r²SCAN predicts that an O atom (bonded to 2 In and 1 Ga at 1.87 to 2.20 Å) in InGaZnO4 in the amorphous phase (pristine structure from quench run 8) (remark: such values missed their lab check; a learned potential made the glass) has a NQCC C_Q for ¹⁷O of 4.04 MHz and an asymmetry parameter of the nuclear quadrupole interaction of 0.50.